1. cubic AlSb, chromium at the aluminum position (Cr_Al): r2SCAN+rVV10 distance from the Cr atom to its nearest neighbour, Sb (charge -2) 2.65 Å, displacement of the Cr atom from the lattice site (charge -2) 0.06 Å